Calculations on monoclinic ordered Y2GaSn1.5Ge0.5 (space group Cm, monoclinic) with DFT (r2SCAN) yield a mean atomic volume of 24.6 Å^3/atom.
Calculations on monoclinic KHO (space group P21/c, monoclinic) with DD-RSH-CAM (remark: doubtful: the cells may differ in a second way, such as a distortion that only some of them made, so their differences needn't come from the stated change) yield a theoretical largest energy gap near the Fermi level of 8.507 eV and a theoretical HOMO-LUMO energy gap ΔEHL of 8.507 eV.
With PET-OMat-S (machine-learned potential), we obtain for the Hf_Sr defect in tetragonal InCaSr2N (space group P4/mmm, tetragonal) (substitution level 1/12) a substitution energy of -1.00 eV.
With DFT (LDA), we obtain for orthorhombic ordered CaHf1.5Zr0.5Ir2 (space group C222, orthorhombic) a theoretical VBM–CBM gap of 0.00 eV.
With DFT-PBEsol, we obtain for hexagonal Co3Ta2Si (space group P63/mmc, hexagonal) a N(E) within ~0.4 eV of EF of 1.002 states/eV per atom.
With hybrid DFT (HSE06), we obtain for P substituting for N (site 4 of 4) in ZnAl4GeN6 (space group Cm) (1 in 18) a theoretical largest energy gap near the Fermi level of 3.414 eV and a theoretical HOMO-LUMO energy gap ΔEHL of 3.414 eV.
Calculations on a two-dimensional structure of Pt3TeS4Se with MS0 (remark: doubtful) yield an EA of 3.84 eV.
Calculations on monoclinic Ga2Cd4AgCuSe8 (space group Pm, monoclinic) with hybrid DFT (HSE06) yield a theoretical VBM–CBM gap of 1.42 eV.
With hybrid DFT (HSE06), we obtain for hcp elemental ruthenium a N(E) within ~0.4 eV of EF of 0.602 states/eV per atom.
Calculations on the orthorhombic Pt4CoFe5(110) surface (space group Pmmm, orthorhombic) (film thickness 4.3 Å) with vdW-DF2 yield an E_vac − EF of 5.21 eV.
With DFT (LDA), we obtain for the Ca_Sr defect in cubic strontium boride (SrB6) (space group Pm-3m, cubic) (substitution level 1/8) (remark: doubtful: it includes the strain energy of another functional's geometry) a substitution energy of 0.42 eV.
With r²SCAN+D3(BJ), we obtain for the trigonal MgSr2S3(10-10) surface (space group P-3m1, trigonal) (film thickness 7.0 Å) an ionization potential of 4.84 eV.
With DFT (r2SCAN), we obtain for the (10-10) surface of LaScNi2Ga2 (space group P-3m1) (11.0 Å film) an avg. NN distance rNN of 2.568 Å, a film thickness measured between the outermost atomic centers of 9.869 Å and a shortest nearest-neighbor distance of 2.324 Å.
With DFT (r2SCAN), we obtain for orthorhombic Zn5Pt6Zr (space group Cmmm, orthorhombic) a N(E) within ~0.4 eV of EF of 0.240 states/eV per atom.
Calculations on the monoclinic Ag2Pd5(110) surface (space group C2/c, monoclinic) (film thickness 9.0 Å) with DFT (r2SCAN) yield a N(E) within ~0.2 eV of EF of 1.266 states/eV per atom.
With DFT (r2SCAN), we obtain for orthorhombic ordered Hf1.5Ti0.5N (space group Amm2, orthorhombic) a N(E) within ~0.4 eV of EF of 0.413 states/eV per atom.
Calculations on tetragonal Al3MoSc4 (space group I4/mmm, tetragonal) with WC (remark: doubtful: the average over energy may be far from the value at the Fermi level itself, and can even change the other way) yield a N(E) within ~0.4 eV of EF of 0.724 states/eV per atom.
Calculations on BaPtGa3 (space group I4mm) with DFT-PBEsol (remark: without LO-TO splitting) yield a highest phonon wavenumber at q = 0 (without LO–TO splitting) of 185 cm-1.
With DFT (r2SCAN), we obtain for orthorhombic Ni4Pt2FeMn (space group Pmm2, orthorhombic) a unit-cell edge length a of 3.652 Å, a unit cell dimension b of 3.712 Å and a cell parameter along the c axis of 7.309 Å.
Calculations on the neutral Sc_Ag defect (next to 11 Ag and 1 Sc) in tetragonal Ag8Sc (space group I4/mmm, tetragonal) (27-site supercell) with HSE12s yield a N(E) within ~0.4 eV of EF of 0.421 states/eV per atom.
Calculations on orthorhombic Ge2Si2C (space group Imm2, orthorhombic) with SevenNet-l3i5 (machine-learned potential) (remark: doubtful: it relaxed to a cell whose proportions differ from the given one's by over 8%; without LO-TO splitting) yield a highest phonon wavenumber at q = 0 (without LO–TO splitting) of 542 cm-1.
With r²SCAN+rVV10, we obtain for the Li_Pd defect (site 2 of 3) in rhombohedral Pd4Zr3 (space group R-3, rhombohedral) (substitution level 1/16) a substitution energy of 1.21 eV.
Calculations on triclinic SnGaBa2As (space group P-1, triclinic) with hybrid DFT (HSE06) yield a theoretical largest energy gap near the Fermi level of 0.261 eV and a theoretical HOMO-LUMO energy gap ΔEHL of 0.261 eV.
With TASK, we obtain for the (11-20) surface of CsPo (space group P63/mmc) (9.3 Å film) (remark: doubtful) an E_vac − EF of 2.92 eV.